Formula & Space group & Theory & ΔHf [eV/atom] \\
\hline
K2MgCl4 & No. 139 & DFT (r2SCAN) & -2.22 \\
LiAgCl2 & No. 31 & DFT (r2SCAN) & -1.33 \\